Computed values

[r²SCAN+rVV10 shifted to the HSE06 gap] C12H14O16Zn3 (P-1): onset of direct absorption at 1 per μm = 6.60 eV, calculated onset above band gap = 0.08 eV, onset of direct absorption at 10 per μm = 7.48 eV, direct absorption at 589 nm = 0.00 per μm, efficiency of an ideal solar cell 0.5 μm thick by direct absorption = 0.0 %